Simulation summary

crystal  system  theory  remark  result
OH/H-terminated Si(100)-(2×1) (one of each per dimer, all OH on the same side of the dimer row)  Mo atom (in C12H31MoN4; bonded to 4 N, and to O of the surface) of reacted Mo(NtBu)2(NMe2)2 (turned into C12H31MoN4 (with H from the slab, on O)), surface coverage 0.42 nm⁻²  r²SCAN ΔSCF on r²SCAN+rVV10 geometries  not checked against measurements; the surface is metastable, as it has a lower form; other products may be lower; less sure, as electrons probably drifted into a level that the hole pulls down; less sure for a transition metal in a compound  core-level Mo 3d5/2 binding-energy shift (relative to Mo bonded to 4 N in gaseous Mo(NtBu)2(NMe2)2) -0.15 eV; final-state (screening) part of the Mo 3d5/2 shift (relative to Mo bonded to 4 N in gaseous Mo(NtBu)2(NMe2)2) -1.13 eV
bare Ta(110)  Mo atom (in C5MoO5; bonded to 5 C, and to 2 Ta of the surface) of the adsorbed product of the step Mo(CO)6 → Mo(CO)5* + CO*, coverage 0.81 per nm²  RPBE ΔSCF on r²SCAN+rVV10 geometries  not checked against measurements; the product may have lower forms; less sure for a transition metal in a compound  Mo 3d5/2 core-level shift vs. Mo bonded to 6 C in gaseous molybdenum hexacarbonyl (adsorbate-free surface work function added) -2.20 eV
bare (100)-oriented germanium surface with asymmetric dimers in a primitive (2×2) pattern  Mo atom (bonded to O and 4 Cl) of intact adsorbed MoOCl4, surface coverage 0.78 nm⁻²  r²SCAN ΔSCF on r²SCAN+rVV10 geometries  not checked against measurements; at best metastable, as a reacted form is lower; less sure, as electrons probably drifted into a level that the hole pulls down; less sure for a transition metal in a compound  Mo 3d5/2 binding energy shift vs. gaseous MoOCl$_{4}$ (reference Mo bonded to O and 4 Cl) -5.02 eV; ΔBE_final(Mo 3d5/2) vs. Mo bonded to O and 4 Cl in gas-phase MoOCl$_{4}$ -2.01 eV
a-HfO$_{2}$ (6.7 F/nm²)  Mo atom (bonded to 6 F, and to O of the surface) of intact adsorbed MoF6, surface coverage 0.84 nm⁻²  r²SCAN ΔSCF on r²SCAN+rVV10 geometries  not checked against measurements; one small patch, and a learned potential made the glass; the surface is metastable, as it has a lower form; a bond of the surface opens; less sure, as electrons probably drifted into a level that the hole pulls down; less sure for a transition metal in a compound  Mo 3d5/2 core-level shift with respect to Mo bound to 6 F atoms in gaseous MoF$_{6}$ -3.45 eV; screening contribution to the Mo 3d5/2 binding energy shift with respect to Mo bound to 6 F atoms in gaseous MoF$_{6}$ -2.18 eV
bare Ni(111)  Mo atom (in ClMoO2; bonded to 2 O and Cl, and to Ni of the surface) of the adsorbed product of the step MoO2Cl2 → MoO2Cl* + Cl*, coverage 1.20 per nm²  PBEsol ΔSCF on r²SCAN+rVV10 geometries  not checked against measurements; the product may have lower forms; less sure for a transition metal in a compound  vacuum-referenced Mo 3d5/2 binding-energy shift (work function of the adsorbate-free surface added) vs. gas-phase MoO$_{2}$Cl$_{2}$ (Mo bonded to 2 O and 2 Cl) -4.49 eV